Simulation summary

bare wurtzite ZnO(10-10), ordered monolayer of the phosphonic acid C12H27O3P (R-PO(OH)2 → RPO3H* + H*, R = dodecyl, H* on a surface anion), 2.39 molecules/nm², 2 per cell
functional: rev-vdW-DF2
gauche defect count of the molecular tails: 1 per cell
mean number of surface anchoring bonds: 2 per molecule
average adsorbate–substrate bond length d(O–Zn): 1.95 angstrom

(0001) face of bare cobalt, ordered monolayer of the alkyne C6H10 (R-C≡CH → RCC* + ½ H2, R = butyl), 3.81 molecules/nm², 1 per cell
functional: rev-vdW-DF2
gauche defect count of the molecular tails: 0 per cell
mean number of surface anchoring bonds: 6 per molecule
average adsorbate–substrate bond length d(C–Co): 2.01 angstrom